compound & system & method & remark & result \\
\hline
antipolar orthorhombic (Pbca) HfO2 with Ca on 3.12% of the cation sites and compensating vacancies on 1.56% of the O sites & clamped to the polar phase's (111) plane at -2% biaxial strain, in its own lowest orientation, one quasi-random Hf31CaO63 cell & r2SCAN+rVV10 & - & mean Ca charge state from Bader partitioning, positive for electron loss 1.57 e; mean Hf charge state from Bader partitioning, positive for electron loss 2.72 e; mean O charge state from Bader partitioning, positive for electron loss -1.36 e \\
polar orthorhombic (Pca21) Hf0.5Zr0.5O2 with Ca on 3.12% of the cation sites and compensating vacancies on 1.56% of the O sites & (111) film at -2% biaxial strain, one quasi-random Zr16Hf15CaO63 cell & r2SCAN+rVV10 & - & mean Ca charge state from Bader partitioning, positive for electron loss 1.58 e; mean Hf charge state from Bader partitioning, positive for electron loss 2.72 e; mean Zr charge state from Bader partitioning, positive for electron loss 2.68 e; mean O charge state from Bader partitioning, positive for electron loss -1.35 e \\
Ca-substituted m-phase HfO2 (P21/c) with a Ca cation fraction of 6.25% and a compensating O-vacancy fraction of 3.12% & stress-free, one quasi-random Hf30Ca2O62 cell & r2SCAN+rVV10 & - & mean Ca charge state from Bader partitioning, positive for electron loss 1.57 e; mean Hf charge state from Bader partitioning, positive for electron loss 2.71 e; mean O charge state from Bader partitioning, positive for electron loss -1.36 e \\
polar o-ZrO2 with 3.12% of the cations replaced by Ca and 1.56% of the O sites left vacant as compensation & (001) film at -3% biaxial strain, one quasi-random Zr31CaO63 cell & r2SCAN+rVV10 & - & mean Ca charge state from Bader partitioning, positive for electron loss 1.57 e; mean Zr charge state from Bader partitioning, positive for electron loss 2.68 e; mean O charge state from Bader partitioning, positive for electron loss -1.34 e \\
monoclinic (P21/c) HfO2 with Ca on 3.12% of the cation sites, compensating vacancies on 1.56% of the O sites and uncompensated vacancies on 1.56% of the O sites & stress-free, one quasi-random Hf31CaO62 cell & r2SCAN+rVV10 & - & mean Ca charge state from Bader partitioning, positive for electron loss 1.57 e; mean Hf charge state from Bader partitioning, positive for electron loss 2.68 e; mean O charge state from Bader partitioning, positive for electron loss -1.36 e \\
polar o-HfO2 with 9.38% of the cations replaced by Ca and 4.69% of the O sites left vacant as compensation & stress-free, one quasi-random Hf29Ca3O61 cell & r2SCAN+rVV10 & the polar phase is strongly distorted; a more distorted form of the stress-free polar phase is lower & mean Ca charge state from Bader partitioning, positive for electron loss 1.59 e; mean Hf charge state from Bader partitioning, positive for electron loss 2.72 e; mean O charge state from Bader partitioning, positive for electron loss -1.37 e \\
Pca2₁ Hf0.5Zr0.5O2 with Ca on 6.25% and W on 6.25% of the cation sites & stress-free, one quasi-random Hf14Zr14Ca2W2O64 cell & r2SCAN+rVV10 & - & mean Ca charge state from Bader partitioning, positive for electron loss 1.58 e; mean Hf charge state from Bader partitioning, positive for electron loss 2.73 e; mean Zr charge state from Bader partitioning, positive for electron loss 2.69 e; mean W charge state from Bader partitioning, positive for electron loss 3.14 e; mean O charge state from Bader partitioning, positive for electron loss -1.33 e \\
(Ca, Mo)-codoped t-ZrO2 (P42/nmc) with dopants on 3.12% and 3.12% of cation sites, respectively & stress-free, one quasi-random Zr30CaMoO64 cell & r2SCAN+rVV10 & - & mean Ca charge state from Bader partitioning, positive for electron loss 1.59 e; mean Zr charge state from Bader partitioning, positive for electron loss 2.70 e; mean Mo charge state from Bader partitioning, positive for electron loss 2.81 e; mean O charge state from Bader partitioning, positive for electron loss -1.33 e \\